{"compound": "4H-silicon carbide", "system": "F_C-Sc_Si complex, 4H polytype, charge +1, spin 1/2, on the hexagonal site of C and the quasi-cubic site of Si, about Cs symmetry, nucleus: Sc with 4 C at 2.08 to 2.94 Å and 1 F at 2.12 Å, part of the defect, 3.0 Å from the atom with the most spin", "method": "DD-PBE0 on HSE06 geometries", "remark": "transition-metal guests' couplings missed their lab check", "isotropic ⁴⁵Sc hyperfine coupling a [MHz]": 59.1, "axial ⁴⁵Sc hyperfine coupling b (A∥ = a + 2b) [MHz]": 11.5}
{"compound": "hexagonal gallium nitride", "system": "Sc_Ga-Zn_Ga complex, charge 0, spin 1/2, about Cs symmetry, nucleus: Sc with 4 N at 2.06 Å, part of the defect, 5.05 Å from the atom with the most spin", "method": "PBEsol on HSE06 geometries", "remark": "transition-metal guests' couplings missed their lab check", "isotropic ⁴⁵Sc hyperfine coupling a [MHz]": 6.44, "axial ⁴⁵Sc hyperfine coupling b (A∥ = a + 2b) [MHz]": 2.22}